Calculated properties

LAK ΔSCF on r2SCAN geometries predicts that a Zn atom (with a share of the trapped electrons; neighbours O at 1.90, 2.07 and 2.13 Å; nearest metal In at 2.56 Å; 3.78 Å from the defect) at interstitial H (charge -1; as a hydroxyl; nearest metals Zn at 2.5 Å, Zn at 2.7 Å, In at 2.7 Å, In at 3.0 Å and In at 3.0 Å) in amorphous In-Zn oxide (In:Zn = 2:1) (remark: not checked against measurements; a learned potential made the glass; the structure isn't a minimum in HSE06; it may ionize in a larger cell; metals trap two of the electrons, and in HSE06 such forms are almost never as stable as charge +1; includes a lasting rearrangement of the glass; without the cell's charged background, about 0.2 eV higher per unit of positive charge) has a Zn 2p core-level shift (CLS) from the mean Zn binding energy in the pristine film of -0.12 eV. PBE0-D3(BJ)/SMD//B3LYP-D4 with no outer waters predicts that the aqueous conversion of [Fe(C2O4)2(H2O)2]²⁻ (octahedral, quintet, ligand bound by 4 carboxyl O) to [Fe(C2O4)2(H2O)]²⁻ (trigonal bipyramidal, quintet, ligand bound by 4 carboxyl O) (balanced by liquid water; ligand, in any protonation state: oxalate) (remark: not checked against measurements) has a standard-state Gibbs free energy change (25 °C) of 2.1 kJ/mol. ωB97M-V/SMD//B3LYP-D4 gives aqueous-phase Ti–O bond scission in the TiO2 cluster model Ti(OH)3-OTi(OH)3 by HO2⁻ without O–O cleavage in the anion (microsolvated by 3 extra waters, 1 mol/L etchant, metal binds the entering ligand first) (remark: this method missed its lab check; includes the metal's uptake of water; the metal may hold too few waters; forms with a further bridge, which can be much lower, were left out) an electronic energy of the fourth transition structure (breaking of the Ti–O bond) measured from the reactants at infinite separation of -123.3 kJ/mol. HSE06-D3(BJ)//r2SCAN+rVV10 predicts that the ligand transfer F* + Sn(acac)2 → acac* + SnF(acac), which hands acac to a top Al atom (originally bonded to 5 F) on α-AlF3(11-20) (1.39 nm² cell) (remark: not checked against measurements) has a most strongly bound state energy found, relative to the isolated reactants of -3.94 eV and an energy of the separated products relative to the most strongly bound state found of 2.20 eV. DD-PBE0 on HSE06 geometries predicts that a defect pair of C-site S and C-site S in 4H-CSi (P63mc) (4H polytype, charge +1, spin 1/2, on the hexagonal site of C and the quasi-cubic site of C, about Cs symmetry, nucleus: Si with 3 C at 1.84 to 1.86 Å and 1 S at 2.29 Å, with the most spin) has a spin density integrated over the atom's Voronoi cell of 0.234 electrons. r2SCAN ΔSCF gives a defect pair of a vacancy on the Hf sublattice and Hf-site Ti in zircon-type HfO4Si (charge -2, atom: O with 1 O at 1.49 Å and 1 Si at 1.70 Å, 1.8 Å from the defect) (remark: such values missed their lab check) an O 1s initial-state CLS vs. defect-free bulk of 1.47 eV. binary-encounter-Bethe (BEB) theory on G0W0 levels//ωB97X-D3(BJ) predicts that gaseous Cu(MeCp)2 (name: bis(methylcyclopentadienyl)copper) (remark: not checked against measurements) has a k_ion (Maxwellian electrons, kBT = 2 eV) of 1.6e-15 m³/s, a k_ion (Maxwellian electrons, kBT = 3 eV) of 9.7e-15 m³/s, a k_ion (Maxwellian electrons, kBT = 5 eV) of 5.1e-14 m³/s and a k_ion (Maxwellian electrons, kBT = 10 eV) of 2.4e-13 m³/s. r²SCAN predicts that an O atom (bonded to 4 In; 3.31 Å from the defect) at an O vacancy with one H 3.8 Å away (charge -1; as H on metal; the missing O was bonded to 1 Ga and 2 Zn; the metals nearest to the vacant site are In at 1.6 Å, In at 1.8 Å, Zn at 1.9 Å, Zn at 3.5 Å and In at 3.6 Å) in amorphous phase of In-Ga-Zn-O with 5:1:3 cation stoichiometry (remark: not checked against measurements; a learned potential made the glass; it may ionize in a larger cell; metals trap two of the electrons, and in HSE06 such forms are almost never as stable as charge +1; without the cell's charged background, about 0.2 eV higher per unit of positive charge; with the core hole its sign may differ) has an initial-state O 1s core-level binding energy shift relative to the O average in the defect-free film of -0.17 eV and an O 1s binding energy shift in the initial-state approximation, relative to the same atom without the defect of -0.07 eV. PBE0-D3(BJ)//ωB97X-D3(BJ) predicts that the product complex of the gas-phase silylation Ir(acac)3 + SiH4 → Ir(SiH3)(acac)2 + Hacac (singlet; Hacac: acetylacetone (enol), acac: acetylacetonate) (remark: not checked against measurements) has an enthalpy minus the summed enthalpies of the isolated reactants, all at 298 K of -32.4 kJ/mol. GGA-PBEsol gives randomly placed interstitial N atoms in IrAl (Pm-3m) (6.1 per 100 lattice sites, begun on the site that a learned potential chose) (remark: the interstitials may not be on their most stable site; many interstitials left their starting site) a crystal density of 13.1 g cm⁻³ and a volume change relative to the perfect crystal with the same number of lattice sites (uncertainty at least 0.5 percentage points) of 4.6 %. RPBE predicts that a Ge•(Si₂Ge) dangling bond near the relaxed Si0.5Ge0.5(001)/SiO2 boundary (0.5 Å into the Si0.5Ge0.5 from interface 2, total charge 0, reaction: Ge-H → bare Ge + H on a nearby anion) (remark: one path at one site in one model; the end is hardly a minimum; the same calculation in HSE06 missed its lab check) has a backward barrier of 0.01 eV and a ΔE = E_final − E_initial of 1.74 eV. r2SCAN+rVV10 gives the band of the antisymmetric N-C stretch of CH3 bonded to N (mixed with the rock of CH3 bonded to N; the higher in wavenumber of 2 such; 4 modes per cell) at the reacting site after the step Hf(NMe2)4 → Hf(NMe2)3* + NMe2* on adsorbate-free Al(111) (1.1 nm² per periodic cell) (remark: the product may have lower forms) an average bond length for the stretching mode of 1.452 angstrom, a Cartesian interatomic force constant along the bond of 19.7 eV/Å² and a band composition (share of the assigned motion) of 71 %. rev-vdW-DF2 gives the band of the Si-O stretch of OH bonded to Si (mixed with the motion of the slab's own bonds; bend of OH bonded to Si; the lower in wavenumber of 2 such; one mode per cell) at the reacting site before the step Zn-O-H* + Hf(NMe2)4 → Zn-O-Hf(NMe2)3* + HNMe2 (earlier: ZnMe2 binds at O-H and loses Me as CH4, then H2O replaces the grafted group's Me with OH, releasing CH4) on Q³ α-cristobalite SiO2(101) surface (4.9 SiOH nm⁻²) (1.6 nm² per periodic cell) (remark: not checked against measurements) an infrared band strength per cell for out-of-plane polarisation of 65 km/mol. BEEF-vdW on rev-vdW-DF2 geometries gives an ordered monolayer of the carboxylic acid C7H6O2 (R-COOH → RCOO* + ½ H2, R = phenyl) on uncovered β-Mo2N (001) surface (2-molecule cell, 3.69 molecules/nm²) (remark: this kind of calculation missed its lab check; r2SCAN+rVV10's magnetism here may be an artefact; such changes were mostly too negative) a Φ_coated − Φ_uncoated of -0.83 eV. rev-vdW-DF2 predicts that the dissociation of adsorbed CHOH to adsorbed CH and OH on Si-terminated HfSi(210) (lattice constants b < c < a) (remark: not checked against measurements) has an energy of reaction with all species adsorbed separately of -1.35 eV. LAK on r2SCAN geometries gives an O atom (bonded to 4 In; 2.62 Å from the defect) at interstitial H (charge -1; as H on metal; nearest metals In at 1.9 Å, In at 2.0 Å, In at 2.8 Å, Zn at 3.0 Å and In at 3.2 Å) in a-InZnO (In:Zn = 5:1) (remark: such values missed their lab check; a learned potential made the glass; usually not the lowest form at this charge; includes a lasting rearrangement of the glass) a ¹⁷O C_Q of 2.53 MHz.